RPBE at r2SCAN's lattice gives O on N's site next to Y on Al's site in wurtzite AlN [P63mc] (charge -1, C1 but nearly Cs symmetry) an interatomic distance d_O–Al from the defect O, averaged over 2 adjacent Al atoms of 1.774 Å.